DFT results

With DFT-r2SCAN, we obtain for a (100) slab of tetragonal Sc5Al3 (space group I4/mmm) (6.5 Å film) a DOS near E_F (about ±0.2 eV) of 1.374 states/eV per atom.
Calculations on a (010) slab of orthorhombic Ag7Zn2Ga2 (space group Imm2) (11.7 Å film) with DFT-PBEsol yield a DOS near E_F (about ±0.2 eV) of 0.288 states/eV per atom.
Calculations on the (110) surface of MoCo2Al (space group P4/mmm) (9.5 Å film) with rev-vdW-DF2 yield a DOS near E_F (about ±0.2 eV) of 0.918 states/eV per atom.
Calculations on a (11-20) slab of hexagonal HfMoN2 (space group P-6m2) (8.8 Å film) with DFT-PBEsol yield a DOS near E_F (about ±0.2 eV) of 0.452 states/eV per atom.
With mTASK, we obtain for MoPt2-type WPt2 a DOS near E_F (about ±0.2 eV) of 0.505 states/eV per atom and a mean carrier speed at the Fermi energy of 6.174 10⁵ m/s.
With r²SCAN+SOC, we obtain for a (100) slab of orthorhombic Ti3TaW4 (space group Cmm2) (7.9 Å film) a DOS near E_F (about ±0.2 eV) of 1.119 states/eV per atom.
Calculations on a slab cut parallel to the (001) plane of Ca3Mg2In2 (about 10 Å thick (on the ordered crystal's own axes), with Ba for the outermost Ca) with DFT (LDA) yield a DOS near E_F (about ±0.2 eV) of 0.588 states/eV per atom.
With DFT-r2SCAN, we obtain for the (110) surface of Ta2WMn (space group P4/mmm) (4.4 Å film) a DOS near E_F (about ±0.2 eV) of 0.917 states/eV per atom, a spin polarization ratio near the Fermi energy of -40.09 % and a maximum spin magnetic moment on a single atom of 3.261 Bohr magnetons.
With DFT-PBEsol, we obtain for a (110) slab of tetragonal Ti4TaCo5 (space group P4/mmm) (8.2 Å film) a DOS near E_F (about ±0.2 eV) of 0.828 states/eV per atom, a spin polarization ratio near the Fermi energy of 8.25 % and a maximum spin magnetic moment on a single atom of 0.383 Bohr magnetons.
With r²SCAN+SOC, we obtain for a (110) slab of tetragonal TaMoN (space group P4/nmm) (4.3 Å film) a DOS near E_F (about ±0.2 eV) of 0.496 states/eV per atom.
With DFT-r2SCAN, we obtain for a (110) slab of tetragonal Mg2TiAu3 (space group P4/mmm) (8.9 Å film) a DOS near E_F (about ±0.2 eV) of 0.554 states/eV per atom and a maximum spin magnetic moment on a single atom of 1.221 Bohr magnetons.
Calculations on tetragonal Pt4Pd4Bi (space group I4/mmm) with rev-vdW-DF2 yield a DOS near E_F (about ±0.2 eV) of 1.046 states/eV per atom.
Calculations on a (100) slab of tetragonal TiCoAl (space group I4mm) (5.6 Å film) with DFT-r2SCAN yield a DOS near E_F (about ±0.2 eV) of 0.472 states/eV per atom, a spin polarization ratio near the Fermi energy of 12.28 % and a maximum spin magnetic moment on a single atom of 1.504 Bohr magnetons.
Calculations on a (110) slab of tetragonal Sc5ZrIn4 (space group P4/mmm) (9.3 Å film) with vdW-DF3-opt1 (remark: doubtful: the cells may differ in a second way, such as a distortion that only some of them made, so their differences needn't come from the stated change) yield a DOS near E_F (about ±0.2 eV) of 0.926 states/eV per atom.
Calculations on a (110) slab of monoclinic Mg8Pt2Ni (space group C2/m) (12.8 Å film) with WC yield a DOS near E_F (about ±0.2 eV) of 0.388 states/eV per atom.
Calculations on a (100) slab of orthorhombic V3Ru5 (space group Pbam) (13.0 Å film) with DFT-HSE06 yield a DOS near E_F (about ±0.2 eV) of 0.340 states/eV per atom.
With DFT (LDA), we obtain for a nanosheet of monoclinic MgZnBi (space group C2/m) (3 layers) a DOS near E_F (about ±0.2 eV) of 0.264 states/eV per atom.
With DFT (LDA), we obtain for a (110) slab of AuCd-type MoPt (4.6 Å film) a DOS near E_F (about ±0.2 eV) of 1.055 states/eV per atom.
With DFT-PBEsol, we obtain for a (100) slab of tetragonal V3B2 (space group P4/mbm) (5.7 Å film) a DOS near E_F (about ±0.2 eV) of 0.900 states/eV per atom.
With HSE03, we obtain for a (010) slab of orthorhombic HfZr4CN4 (space group Imm2) (9.1 Å film) a DOS near E_F (about ±0.2 eV) of 0.273 states/eV per atom.
Calculations on a nanosheet of monoclinic NaOsOCl4 (space group C2/m) (2 layers) with rev-vdW-DF2 (remark: doubtful) yield a DOS near E_F (about ±0.2 eV) of 0.739 states/eV per atom, a spin polarization ratio near the Fermi energy of -9.23 % and a maximum spin magnetic moment on a single atom of 0.166 Bohr magnetons.
With HISS, we obtain for the (11-20) surface of BaLa2Pt (space group R-3m) (6.3 Å film) a DOS near E_F (about ±0.2 eV) of 1.534 states/eV per atom.
Calculations on a (110) slab of tetragonal Ni2AuCu (space group P4mm) (5.7 Å film) with BEEF-vdW yield a DOS near E_F (about ±0.2 eV) of 1.138 states/eV per atom, a spin polarization ratio near the Fermi energy of -70.16 % and a maximum spin magnetic moment on a single atom of 0.597 Bohr magnetons.
With BEEF-vdW, we obtain for a (001) slab of orthorhombic MgAu6Zn5 (space group Immm) (13.1 Å film) a DOS near E_F (about ±0.2 eV) of 0.272 states/eV per atom.